rev-vdW-DF2 predicts that HCO on CH/Ir(111) at a precoverage of 5.8 CH/nm² (cell cross-section 1.03 nm^2) has a shortest bond from adsorbate C to surface Ir of 2.13 Å, a shortest bond from adsorbate O to surface Ir of 2.11 Å, a C-H bond length within the adsorbate of 1.10 Å and a C-O bond length within the adsorbate of 1.31 Å.